o-HfO2 (#29), W substitutional on Hf (W(Hf)), charge -3, spin 1/2, about C1 symmetry, nucleus: Hf with 8 O at 2.03 to 2.86 Å, 3.7 Å from the atom with the most spin; DFT-HSE06 (remark: hardly checked against measurements for such a metal; the electron may be partly the host's own; the isotropic part lacks core polarization); isotropic ¹⁷⁷Hf hyperfine coupling a: 16.8 MHz; axial ¹⁷⁷Hf hyperfine coupling b (A∥ = a + 2b): 0.70 MHz
α-quartz SiO2(10-10) with 7.6 vicinal silanols per nm², etch step (*O)3Si(OH) + HF(g) + NH3(g) → (*O)3SiF + H2O(g) + NH3(g) (HF replacing OH, with NH3 as the proton's relay), 1.31 nm² cell; HSE06-D3(BJ)//r2SCAN+rVV10 with a CCSD(T) cluster correction (remark: r2SCAN+rVV10 missed its lab check on barriers; a higher saddle may lie on the way; the saddle covers only a later part of the step; the saddle covers only part of the step); reverse barrier (from the adsorbed products): 0.82 eV